First-principles data

Pd3Au2Ga2 [C2/m], -1% uniaxial strain along [001] by DFT (PBEsol) (remark: doubtful: the cells may differ in a second way, such as a distortion that only some of them made, so their differences needn't come from the stated change) → density of states within about 0.2 eV of the Fermi level 0.351 states/eV per atom, energy relative to the unstrained cell -0.856 meV/atom, uniaxial stress, positive in tension 0.770 GPa
Hf₃C₂ [P4/mbm], on the lattice of Hf3B2 by DFT (PBEsol) → density of states within about 0.2 eV of the Fermi level 0.730 states/eV per atom